| crystal | space group | case | functional | remark | boron–vacancy separation for the 4 closest boron atoms [Å] |
|---|---|---|---|---|---|
| BN | F-43m | vacancy on N's site, charge +3 | HSE06 | a lower structure may have been missed; this charge state may not be the stable one | 1.91 |
| zinc-blende BP | F-43m | vacancy on P's site, charge +1 | HSE06 | from a small supercell, whose images affect the defect strongly; a lower structure may have been missed; this charge state may not be the stable one | 2.10 |